amorphous In-Ga-Zn oxide (In:Ga:Zn = 1:4:1), O atom (bonded to 2 Ga and 1 Zn; to 3 Ga without the defect; 4.00 Å from the defect) at an O vacancy (charge 0; the missing O was bonded to 1 In, 1 Ga and 1 Zn; nearest metals In at 2.3 Å, Zn at 2.3 Å, Ga at 2.6 Å, Ga at 2.6 Å and Zn at 3.2 Å)
functional: r²SCAN
remark: such values missed their lab check; a learned potential made the glass; it may ionize in a larger cell; includes a lasting rearrangement of the glass
¹⁷O quadrupolar coupling constant C_Q: 5.32 MHz
quadrupolar asymmetry: 0.48

Ga₂O₃ in the amorphous phase, O atom (bonded to 2 Ga; 3.31 Å from the defect) at an O vacancy holding one H (charge -1; as H on metal; the missing O was bonded to 3 Ga; nearest metals Ga at 1.4 Å, Ga at 1.7 Å, Ga at 2.1 Å, Ga at 3.1 Å and Ga at 3.5 Å)
functional: LAK on r²SCAN geometries
remark: such values missed their lab check; a learned potential made the glass; metals trap two of the electrons
¹⁷O quadrupolar coupling constant C_Q: -4.48 MHz